Calculated properties

Hg2Ge2TeSe in P21/m / DFT-PBEsol / mean distance between the tellurium site and the 4 closest atoms 2.880 Å